r²SCAN gives Pd2Co3Pt2Ni (I-4m2) (-0.75% biaxial strain in the (100) plane) (remark: doubtful) a strain energy E_s of -7.427 meV per atom.

GGA-PBEsol gives SrCaAu₂Ga₂ intermetallic (P-3m1, No. 164) (-3% uniaxial strain along [0001]) a strain energy E_s of 3.011 meV per atom and a stress along the uniaxial loading direction (positive for tension) of -1.599 GPa.

GFN1-xTB (tight binding) gives the palladium selenide Pd₆Se (R-3m, No. 166) (+2% uniaxial strain along [1-100]) a strain energy E_s of 0.461 meV per atom and a stress along the uniaxial loading direction (positive for tension) of 0.183 GPa.

GGA-PBEsol predicts that Sn₂GeSeTe₂ (P3m1, No. 156) (-2% biaxial strain in the (0001) plane) has a strain energy E_s of 5.658 meV per atom and a mean biaxial stress (tension positive) of -1.618 GPa.

PET-OMat-S (machine-learned potential) predicts that MoSi2-type Ti₂Pd (+1% uniaxial strain along [001]) has a strain energy E_s of 0.388 meV per atom and a stress along the uniaxial loading direction (positive for tension) of 0.720 GPa.

MACE-MPA-0 (machine-learned potential) predicts that the magnesium lead tin selenide MgPbSn₂Se₄ (P2/m, No. 10) (+5.4% shear strain between [100] and [010]) has a strain energy E_s of 5.042 meV per atom and a shear stress of 1.111 GPa.

PET-OMAD-S+D3(BJ) (machine-learned potential) predicts that the cadmium mercury sulfide CdHg₃S₄ (R3m, No. 160) (+1.6% uniaxial strain along [1-100]) has a strain energy E_s of 0.802 meV per atom and a stress along the uniaxial loading direction (positive for tension) of 0.655 GPa.

GGA-PBEsol predicts that the cesium uranium oxide Cs₂U₂O₇ (C2/m, No. 12) (+2.25% biaxial strain in the (001) plane) has a strain energy E_s of 11.24 meV per atom and a mean biaxial stress (tension positive) of 3.937 GPa.

GGA-PBEsol gives CuAgCdGeSe₂Te₂ (P1, No. 1) (-2% uniaxial strain along [010]) a strain energy E_s of 1.020 meV per atom and a stress along the uniaxial loading direction (positive for tension) of -0.590 GPa.

PET-MAD-S 1.6 (machine-learned potential) predicts that the rubidium silver bromide RbAgBr₃ (I4/m, No. 87) (+3% uniaxial strain along [100]) has a strain energy E_s of 1.036 meV per atom and a stress along the uniaxial loading direction (positive for tension) of 0.378 GPa.

MACE-MPA-0 (machine-learned potential) predicts that the lithium chromium oxide LiCrO₂ (C2/m, No. 12) (+1.5% biaxial strain in the (001) plane, other dimensions held) (remark: doubtful) has a strain energy E_s of 4.854 meV per atom and a mean biaxial stress (tension positive) of 5.337 GPa.

GGA-PBEsol predicts that Cs2RbRhO6 (Fm-3m) (-1% biaxial strain in the (001) plane) has a strain energy E_s of 1.212 meV per atom and a mean biaxial stress (tension positive) of -1.038 GPa.

EAM (force field) gives L12 Pt₃Ag (+0.75% uniaxial strain along [111]) a strain energy E_s of 0.582 meV per atom and a stress along the uniaxial loading direction (positive for tension) of 1.627 GPa.

MACE-MPA-0 (machine-learned potential) predicts that Cd₄Se₃Te (Cm, No. 8) (+2.4% biaxial strain in the (100) plane) has a strain energy E_s of 7.768 meV per atom and a mean biaxial stress (tension positive) of 1.587 GPa.

GGA-PBEsol gives the calcium molybdenum tungsten oxide Ca₆MoWO₁₂ (R-3, No. 148) (+2% uniaxial strain along [11-20]) a strain energy E_s of 2.351 meV per atom and a stress along the uniaxial loading direction (positive for tension) of 2.911 GPa.

r²SCAN+D3(BJ) gives B₅P₂Bi₂Sb (R3m, No. 160) (-3.6% biaxial strain in the (11-20) plane) a strain energy E_s of 38.58 meV per atom and a mean biaxial stress (tension positive) of -10.99 GPa.

GGA-PBEsol predicts that Rh6CuNiAl4 (I4/mmm) (+2.4% biaxial strain in the (001) plane, other dimensions held) (remark: doubtful) has a strain energy E_s of 20.56 meV per atom.

r²SCAN gives Si6CSn4Ge (P1) (-1% biaxial strain in the (010) plane) a strain energy E_s of 2.425 meV per atom and a mean biaxial stress (tension positive) of -1.760 GPa.

GGA-PBEsol gives the lithium silver tantalum selenide LiAg₂TaSe₄ (I-4, No. 82) (-1.5% uniaxial strain along [100]) a strain energy E_s of 0.433 meV per atom and a stress along the uniaxial loading direction (positive for tension) of -0.353 GPa.

GGA-PBEsol predicts that the sodium silver thallium fluoride Na₂AgTlF₆ (R3, No. 146) (-3% biaxial strain in the (11-20) plane, other dimensions held) has a strain energy E_s of 9.468 meV per atom and a mean biaxial stress (tension positive) of -3.038 GPa.

SevenNet-l3i5 (machine-learned potential) predicts that CaSbO₃ (R-3, No. 148) (+4.5% shear strain between [11-20] and [0001]) has a strain energy E_s of 4.608 meV per atom and a shear stress of 2.316 GPa.

MACE-MPA-0 (machine-learned potential) predicts that TlFeSe2 (C2/m) (-3% uniaxial strain along [010]) (remark: not the ground state) has a strain energy E_s of 2.719 meV per atom and a stress along the uniaxial loading direction (positive for tension) of -1.196 GPa.

MACE-MPA-0 (machine-learned potential) gives the titanium tin sulfide TiSn₃S₈ (R-3m, No. 166) (+1% biaxial strain in the (11-20) plane) a strain energy E_s of 1.353 meV per atom and a mean biaxial stress (tension positive) of 0.924 GPa.

SevenNet-0 (machine-learned potential) gives the cobalt nickel tungsten phosphide CoNiW₂P₄ (P-3m1, No. 164) (+1.5% shear strain between [0001] and [1-100]) a strain energy E_s of 0.830 meV per atom and a shear stress of 1.318 GPa.

GFN1-xTB (tight binding) predicts that RuO2 (P42/mnm) (+4.5% shear strain between [110] and [001]) has a strain energy E_s of 4.919 meV per atom and a shear stress of 3.296 GPa.

PET-OMat-S (machine-learned potential) predicts that V4Ru8Ga3Si (Pmmm) (-3% uniaxial strain along [010]) has a strain energy E_s of 10.46 meV per atom and a stress along the uniaxial loading direction (positive for tension) of -8.442 GPa.

PET-MAD-S 1.6 (machine-learned potential) gives the indium gallium aluminum nitride InGa₃Al₄N₈ (P3m1, No. 156) (+0.75% uniaxial strain along [0001]) a strain energy E_s of 0.689 meV per atom and a stress along the uniaxial loading direction (positive for tension) of 2.570 GPa.

rev-vdW-DF2 predicts that GeC (P6₃/mmc, No. 194) (-2.4% uniaxial strain along [0001]) has a strain energy E_s of 1.337 meV per atom and a stress along the uniaxial loading direction (positive for tension) of -0.837 GPa.

PET-MAD-S 1.6 (machine-learned potential) predicts that the radium strontium palladium oxide RaSr₂PdO₅ (Immm, No. 71) (-0.8% uniaxial strain along [010]) has a strain energy E_s of 0.457 meV per atom and a stress along the uniaxial loading direction (positive for tension) of -1.195 GPa.

HSE gives Cu₃CS₄ (I-42m, No. 121) (+1% uniaxial strain along [001]) a strain energy E_s of 0.381 meV per atom and a stress along the uniaxial loading direction (positive for tension) of 0.676 GPa.

SevenNet-l3i5 (machine-learned potential) gives Ti₂Rh intermetallic (I4/mmm, No. 139) (-1.5% uniaxial strain along [001]) a strain energy E_s of 0.746 meV per atom and a stress along the uniaxial loading direction (positive for tension) of -1.030 GPa.

GGA-PBEsol predicts that Au₄Cu₃In intermetallic (I4/mmm, No. 139) (+2.4% uniaxial strain along [100]) (remark: doubtful) has a strain energy E_s of 0.987 meV per atom.